Computed values

According to r²SCAN+rVV10, thallium carbodiimide [C2/m] has an enthalpy of formation of 0.08 eV atom⁻¹. According to r²SCAN+U, NaFeCr2O8 [C2/m] has an enthalpy of formation of -1.77 eV atom⁻¹.